Computed values

gallium mononitride, N vacancy next to Cd on the Ga site (V_N–Cd_Ga), charge +1, spin 1/2, about Cs symmetry, nucleus: Ga with 4 N at 1.93 to 1.98 Å, 5.45 Å from the atom with the most spin, mean of 2 alike | DD-PBE0 on HSE06 geometries (remark: this charge is never the stable one) | CQ(⁶⁹Ga) 10.6 MHz | Voronoi spin population of the atom 0.004 electrons
β-gallium sesquioxide, S on the O site next to C on the O site (S_O–C_O), charge +1, spin 1/2, on the O site with 3 Ga at a mean 1.91 Å and the O site with 3 Ga at a mean 1.91 Å, about C1 symmetry, nucleus: Ga with 3 O at 1.82 to 1.88 Å and 1 C at 1.94 Å, 1.94 Å from the atom with the most spin | r²SCAN on HSE06 geometries (remark: this charge is never the stable one) | CQ(⁶⁹Ga) -30.6 MHz | Voronoi spin population of the atom 0.007 electrons